DFT results

Task: estimate the WC result for ZrTi2Pt9 (P4/mmm) (remark: doubtful: the average over energy may be far from the value at the Fermi level itself, and can even change the other way).
Answer: N(E) within ~0.4 eV of E_F 0.576 states/eV per atom

Q: What does hybrid DFT (HSE06) give for a (11-20)-oriented surface of C1 Hf1 In1 Nb1 (P-3m1) (film thickness 8.1 Å)?
A: The E_vac − E_F is 3.40 eV.

Task: estimate the DFT-PBEsol result for a (311)-oriented surface of palladium (Fm-3m) (film thickness 3.5 Å).
Answer: E_vac − E_F 4.83 eV
Experimentally, Pd (Fm-3m) has a work function of 5 eV (polycrystal, outgassed and annealed at high temperature in high vacuum).

Q: What does hybrid DFT (HSE06) give for Bi2 P1 Sb1 Sn2 Zn2 (P1) (remark: doubtful: it includes the strain energy of another functional's geometry)?
A: The energy of mixing ΔE_mix (reference states: Zn2Sn2PSb3 and Zn2Sn2PBi3, both in space group C2) is -0.543 meV atom⁻¹.

Task: estimate the AM05 result for Bi on the Mn site in Mn1 Se4 Yb2 (I4_1/amd) (1 in every 4 substituted) (remark: doubtful: it includes the strain energy of another functional's geometry).
Answer: ΔE_sub 1.08 eV

Task: estimate the SOGGA result for Cu1 Ga6 Pd5 (Cmmm).
Answer: N(E) within ~0.4 eV of E_F 0.309 states/eV per atom

Q: What does DFT (r2SCAN) give for Sn on the Al site (site 5 of 8) in Al2 As1 P1 (P3m1) (1 in every 32 substituted) (remark: doubtful: the moment doesn't fit the electron count, so bands are partly filled on this k-mesh)?
A: The total spin moment m_s of the cell is 0.556 Bohr magnetons and the largest atomic spin magnetic moment is 0.083 Bohr magnetons.

Q: What does DFT-PBEsol give for a neutral vacancy on the As sublattice (site 3 of 6) in As6 Ga1 In6 Sb1 (P1) (periodic cell with 28 atoms)?
A: The calculated energy gap between occupied and unoccupied states is 0.000 eV.

Task: estimate the DFT (LDA) result for Pb on the Si site in P4 Si1 Sn1 Zn2 (I-4) (1 in every 5 substituted) (remark: doubtful: it includes the strain energy of another functional's geometry).
Answer: ΔE_sub 1.35 eV

Task: estimate the LAK result for a neutral N-on-Al antisite defect in Al1 B1 N2 (P3m1) (36-atom supercell, referenced to the pure elements) (remark: doubtful: it includes the strain energy of another functional's geometry).
Answer: E_form 7.19 eV

Task: estimate the r²SCAN+D3(BJ)-ATM result for a (110)-oriented surface of Ca1 Rh2 Y1 (P4/mmm) (film thickness 9.5 Å).
Answer: N(E) within ~0.2 eV of E_F 0.642 states/eV per atom

Task: estimate the DFT-PBEsol result for a (110)-oriented surface of MnP-type zirconium monotelluride (film thickness 10.0 Å).
Answer: E_vac − E_F 3.89 eV